Computed values

GaOF (P4₁2₁2, no. 92); r2SCAN; volume 11.1 Å³ per atom